At the r2SCAN+rVV10 level, SnCs4Te4 (space group I-42m) shows an energy of formation of -0.96 eV per atom.
At the r²SCAN level, Ni2CuC2 (space group R-3m) shows an energy of formation of 0.14 eV per atom.
At the r2SCAN+U level, Fe11O16 (space group Pm) shows an energy of formation of -1.61 eV per atom.
At the r²SCAN level, Nb2TiMg (space group P6_3/mmc) shows an energy of formation of 0.24 eV per atom.
According to r2SCAN+rVV10, Ni3Nb2P4 (space group P-62m) has an energy of formation of -0.62 eV per atom.
At the r2SCAN+U level, WNi2O5 (space group P-1) shows an energy of formation of -1.64 eV per atom.
According to r2SCAN+rVV10, Bi2Ag2O3 (space group P1) has an energy of formation of -0.88 eV per atom.
At the r2SCAN+rVV10 level, AlZn3As3 (space group P2/m) shows an energy of formation of -0.26 eV per atom.
According to r²SCAN, Al2SnSi2 (space group P63/mmc) has an energy of formation of 0.23 eV per atom.
According to r2SCAN+rVV10, VTi2TeSe4 (space group P6_3/mmc) has an energy of formation of -0.94 eV per atom.
At the r2SCAN+rVV10 level, NiV3Sb5 (space group C2/m) shows an energy of formation of -0.09 eV per atom.
According to r2SCAN+rVV10, AlInLi2Te4 (space group Pc) has an energy of formation of -0.78 eV per atom.
According to r2SCAN+rVV10, TaSnGaS5 (space group P1) has an energy of formation of -0.81 eV per atom.
According to r²SCAN, Pd3Cd (space group P63/mmc) has an energy of formation of -0.28 eV per atom.
According to r²SCAN, CrSi3 (space group P-1) has an energy of formation of -0.10 eV per atom.
According to r2SCAN+rVV10, Mg2WSe4 (space group P2) has an energy of formation of -1.02 eV per atom.
According to r²SCAN, Be3Mn (space group R-3m) has an energy of formation of -0.15 eV per atom.
According to r2SCAN+rVV10, AlScP (space group Cmme) has an energy of formation of -1.10 eV per atom.
At the r²SCAN level, BeBa2O3 (space group P-1) shows an energy of formation of -2.83 eV per atom.
According to r2SCAN+U, RbMnO2 (space group I-42d) has an energy of formation of -1.79 eV per atom.
According to r²SCAN, Zn3V2Hf2 (space group P6/mmm) has an energy of formation of -0.21 eV per atom.
At the HSE level, Cs4Ag2TiWS8 (space group C2) shows an energy of formation of -1.08 eV per atom.
According to r²SCAN, CrY (space group Pm-3m) (nonmagnetic calculation) has an energy of formation of 1.17 eV per atom.
At the r²SCAN level, BaTcO3 (space group P63mc) shows an energy of formation of -2.40 eV per atom.